DFT results

HfZrO4 in Pc, no. 7, complex of Mg substituting for Hf and Ta substituting for Hf, polar orthorhombic phase, Hf and Zr in alternate (001) planes, charge 0, spin 1/2, about C1 symmetry, nucleus: O with 2 Zr at 2.05 to 2.13 Å and 1 Hf at 2.15 Å, 2.8 Å from the atom with the most spin
functional: HSE
PAW-sphere p spin population of the atom: 0.019 electrons

HfO2 in Pca2_1, no. 29, complex of N substituting for O and Sc substituting for Hf, charge +3, spin 1/2, on the O site with 3 Hf at a mean 2.10 Å, about C1 symmetry, nucleus: N with 2 O at 1.34 to 1.35 Å, 1 Sc at 2.29 Å and 1 Hf at 2.30 Å, part of the defect and with the most spin
functional: HSE
remark: the electron may be partly the host's own
PAW-sphere p spin population of the atom: 0.411 electrons

β-Ga2O3 in C2/m, no. 12, K substituting for Ga, charge +1, spin 3/2, on the Ga site with 4 O at a mean 1.84 Å, about C1 symmetry, nucleus: O with 3 Ga at 1.86 to 2.05 Å, 5.41 Å from the atom with the most spin
functional: HSE
remark: a lower, rearranged state exists
PAW-sphere p spin population of the atom: 0.180 electrons

rutile GeO2 in P42/mnm, As on Ge's site next to interstitial H, charge +1, spin 1/2, about C1 symmetry, nucleus: O with 2 Ge at 1.88 to 1.89 Å and 1 As at 1.92 Å, 1.92 Å from the atom with the most spin
functional: HSE
remark: this charge is never the stable one
PAW-sphere p spin population of the atom: 0.068 electrons

rutile SnO2 in P42/mnm, F on O's site next to In on Sn's site, charge +1, spin 1/2, about Cs symmetry, nucleus: O with 2 Sn at 2.17 to 2.18 Å and 1 In at 2.29 Å, with the most spin
functional: HSE
PAW-sphere p spin population of the atom: 0.715 electrons

low quartz (SiO2), complex of Zr substituting for Si and the Cu interstitial, charge 0, spin 1/2, about C1 symmetry, nucleus: O with 2 Si at 1.63 to 1.64 Å and 1 Cu at 2.13 Å, 2.13 Å from the atom with the most spin
functional: HSE
remark: this charge is never the stable one
PAW-sphere p spin population of the atom: 0.009 electrons

beta-Si3N4, complex of Hf substituting for Si and a N monovacancy, charge 0, spin 1/2, on the N site with 3 Si at a mean 1.73 Å, about Cs symmetry, nucleus: N with 3 Si at 1.73 to 1.74 Å, 5.29 Å from the atom with the most spin, mean of 2 alike
functional: HSE
PAW-sphere p spin population of the atom: 0.001 electrons

α-Al2O3 in R-3c, no. 167, complex of C substituting for O and Ca substituting for Al, charge -1, spin 1, about C1 symmetry, nucleus: O with 4 Al at 1.85 to 1.97 Å, 2.66 Å from the atom with the most spin
functional: HSE
PAW-sphere p spin population of the atom: 0.032 electrons

wurtzite GaN in P63mc, Be on Ga's site next to Fe on Ga's site, charge 0, spin 3, about C1 symmetry, nucleus: Be with 3 N at 1.71 to 1.72 Å, part of the defect, 3.16 Å from the atom with the most spin
functional: HSE
remark: a state with opposed spins is lower; not HSE06's ground state
PAW-sphere p spin population of the atom: 0.004 electrons

AlN, complex of Zn substituting for Al and Zr substituting for Al, charge +1, spin 1/2, about Cs symmetry, nucleus: N with 3 Al at 1.90 Å and 1 Zn at 2.18 Å, with the most spin
functional: HSE
PAW-sphere p spin population of the atom: 0.404 electrons

hexagonal BN, complex of C substituting for B and a N monovacancy, at the measured lattice, charge +1, spin 1/2, about C2v symmetry, nucleus: N with 3 B at 1.42 to 1.45 Å, 4.03 Å from the atom with the most spin, mean of 2 alike
functional: HSE
PAW-sphere p spin population of the atom: 0.013 electrons

MgO, complex of B substituting for Mg and the H interstitial, charge +1, spin 1/2, about Cs symmetry, nucleus: O with 5 Mg at 1.99 to 2.07 Å, 2.79 Å from the atom with the most spin, mean of 2 alike
functional: HSE
remark: this charge is never the stable one
PAW-sphere p spin population of the atom: 0.019 electrons

bixbyite In2O3, complex of Zn substituting for In and Zn substituting for In, charge -1, spin 1/2, on the In site with 6 O at a mean 2.18 Å and the In site with 6 O at a mean 2.19 Å, about C1 symmetry, nucleus: O with 3 In at 2.15 to 2.21 Å and 1 Zn at 2.25 Å, 2.53 Å from the atom with the most spin
functional: HSE
remark: this charge is never the stable one
PAW-sphere p spin population of the atom: 0.161 electrons

m-ZrO2, complex of N substituting for O and N substituting for O, charge +1, spin 1/2, on the O site with 3 Zr at a mean 2.09 Å and the O site with 3 Zr at a mean 2.09 Å, about C1 symmetry, nucleus: O with 3 Zr at 2.06 to 2.12 Å, 2.74 Å from the atom with the most spin
functional: HSE
PAW-sphere p spin population of the atom: 0.014 electrons

ZnO, complex of Ag substituting for Zn and Li substituting for Zn, charge 0, spin 1, about Cs symmetry, nucleus: O with 2 Zn at 1.98 Å, 1 Li at 2.05 Å and 1 Ag at 2.10 Å, 2.1 Å from the atom with the most spin
functional: HSE
PAW-sphere p spin population of the atom: 0.427 electrons

hexagonal La2O3, Co substituting for La, charge -1, spin 3/2, about C3v symmetry, nucleus: O with 1 Co at 2.00 Å and 3 La at 2.43 to 2.49 Å, 2.0 Å from the atom with the most spin, mean of 3 alike
functional: HSE
PAW-sphere p spin population of the atom: 0.042 electrons

zircon (ZrSiO4), complex of the H interstitial and the H interstitial, charge +1, spin 1/2, about C1 symmetry, nucleus: O with 1 H at 0.99 Å, 1 Si at 1.69 Å and 2 Zr at 2.30 to 2.59 Å, 2.3 Å from the atom with the most spin
functional: HSE
remark: this charge is never the stable one
PAW-sphere p spin population of the atom: -0.001 electrons

rutile (TiO2), complex of Mg substituting for Ti and an O monovacancy, charge +1, spin 1/2, about C1 symmetry, nucleus: Ti with 5 O at 1.75 to 1.99 Å, 1.99 Å from the atom with the most spin
functional: HSE
remark: this charge is never the stable one
PAW-sphere p spin population of the atom: -0.004 electrons
d contribution to the site's PAW-sphere spin magnetisation: -0.030 electrons

bixbyite Y2O3, complex of Ca substituting for Y and F substituting for O, charge +1, spin 1/2, on the Y site with 6 O at a mean 2.28 Å, about C1 symmetry, nucleus: O with 4 Y at 2.26 to 2.34 Å, 2.86 Å from the atom with the most spin
functional: HSE
PAW-sphere p spin population of the atom: 0.051 electrons